Within DFT-PBEsol, W2Mo2Ni (P1, no. 1) (remark: doubtful: it relaxed to a cell whose proportions differ from the given one's by over 8%) is found to have an electronic DOS in a window of about ±0.2 eV centered on the Fermi energy of 1.038 states/eV per atom.